Computed values

GFN1-xTB (tight binding) gives W₃TaS₈ (No. 25) a volume per atom of 16.8 Å³/atom. PBE predicts that ordered FeSe₀.₅Te₀.₅ (No. 187) (constrained to the Cd₂SeTe lattice) has a mean nearest-neighbour (NN) spacing of 2.700 angstrom and a ⟨dNN⟩ (Fe site, 8-fold coordination) of 3.085 angstrom. revPBE gives ZnCdMgO₃ (No. 156) (remark: without LO-TO splitting) a maximum zone-center phonon frequency (no LO-TO splitting) of 566 cm⁻¹. PBE gives ordered W₀.₂₅Mo₀.₇₅SSe (No. 6) a calculated direct band gap of 1.192 eV.